First-principles data

CuMnAsO6 (P-31c) was studied in r2SCAN+U, where its net magnetic moment equals 0.11 μB per atom.

Within DFT (r2SCAN), La3Cu3Au (Imm2) is found to have a net magnetic moment of 0.08 μB per atom.

Within DFT (r2SCAN), Sc$_5$GaAl$_2$ (I4/mcm, tetragonal) is found to have a net magnetic moment of 0.00 μB per atom.

Within r2SCAN+U, cobalt(II) sulfate (CoSO$_4$) (P3$_1$21, trigonal) is found to have a net magnetic moment of 0.00 μB per atom.